compound, symmetry, theory, remark, result
tetragonal ZnAu2V, No. 123, r²SCAN, -, energy of formation -0.21 eV per atom
orthorhombic Pt2Rh2Ru, No. 71, r²SCAN, -, reflectance (450 nm) 77 %; reflectance (550 nm) 80 %; reflectance (633 nm) 81 %; reflectance (650 nm) 81 %
monoclinic Pt3NiSi4, No. 11, r²SCAN, "metallic, and in good metals electrons carry most of the heat", electronic thermal conductivity by Wiedemann Franz at 300 K 32 W/(m K); bulk over shear modulus 2.26; longitudinal sound speed 5.24 km/s; transverse sound speed 2.76 km/s; mean sound speed 3.09 km/s; Debye temperature 379 K; minimum lattice thermal conductivity 1.0 W/(m K)
Tl2TiW3O12, C2, r²SCAN, -, "electrons per atom (filled shells, Tl 6s) 1.9; band centre from the valence band top (filled shells, Tl 6s) -2.29 eV; electrons per atom (filled shells, Tl 6p) 0.4; band centre from the valence band top (filled shells, Tl 6p) -2.27 eV; electrons per atom (filled shells, Ti 3d) 1.9; band centre from the valence band top (filled shells, Ti 3d) -2.93 eV"
1T-manganese diselenide, -, r²SCAN+rVV10, -, permittivity at 633 nm (ε1) 6.6; permittivity at 633 nm (ε2) 15
hexagonal SnAuTi4N2, No. 187, r²SCAN, -, states at the Fermi level per eV per atom of its element (Ti 3d) 0.81; states at the Fermi level per eV per atom of its element (Au 5d) 0.15; states at the Fermi level per eV per atom of its element (Sn 5s) 0.025; states at the Fermi level per eV per atom of its element (Sn 5p) 0.10; states at the Fermi level per eV per atom of its element (N 2p) 0.049
rhombohedral PtRh3Sc4, No. 166, r²SCAN, -, absorption of a small sphere in water (400 to 700 nm) 23 μm²/μm³; absorption of a small sphere in water (700 to 1350 nm) 6.7 μm²/μm³
Rb2CoF4, I4/mmm, r²SCAN+U, -, net moment 0.00 μB per atom
C12H18N4O6U, P-1, r²SCAN+rVV10, -, net moment 0.00 μB per atom
rhombohedral Bi2Au7, No. 166, r²SCAN, -, interband ε2 (3 eV) 13; interband ε2 (5 eV) 6.0
rhombohedral EuCs4Br6, No. 167, r²SCAN+rVV10 shifted to the HSE06 gap, -, refractive index at long wavelengths 1.64; electronic permittivity 2.68; refractive index at 589 nm 1.66; birefringence at long wavelengths 0.010; birefringence at 589 nm 0.012; Abbe number 36
orthorhombic Ga3PdSc2, No. 69, r²SCAN, -, nearest neighbours (Pd–Ga) 2.49 Å; nearest neighbours (Sc–Ga) 2.95 Å; nearest neighbours (Sc–Pd) 2.96 Å